(0001)-oriented dhcp cobalt surface (P6_3/mmc), 14.1 Å slab | PET-OMat-S (machine-learned potential) | surface energy 2.07 J m⁻²; vs expt.: Co (phase not stated): mean surface energy = 1.95 J/m² (at melting point)